Calculated properties

formula & symmetry & system & theory & result \\
\hline
PdTi₂W & #225 & - & DFT (r2SCAN) & mean atomic volume 15.5 Å^3/atom \\
CaSiSr & #62 & spin polarization neglected & DFT (r2SCAN) & formation energy -0.55 eV atom⁻¹ \\
Mn2FeSn & Imm2 & (100) surface & DFT (r2SCAN) & surface energy 1.38 J/m2 \\
BiPd₂Te₃ & #164 & - & DFT (r2SCAN) & calculated density 8.67 g/cc; E_compound − E_competing phases 19 meV/atom; cohesive energy 3.20 eV atom⁻¹; electronic DOS g(EF) 0.52 per eV per atom \\
(1 3 1) C₅OZr₆ surface & #12 & - & DFT (r2SCAN) & surface energy 1.65 J/m2 \\
O₃Sn₂ & #148 & - & G0W0 with spin-orbit coupling & calculated Eg 4.28 eV \\
Ti3NbIn2N2 & P3m1 & - & DFT (r2SCAN) & mean atomic volume 14.6 Å^3/atom \\
BiO₉Ta₃ & #11 & - & DFT (r2SCAN) & ε_elec from r2SCAN 5.51 \\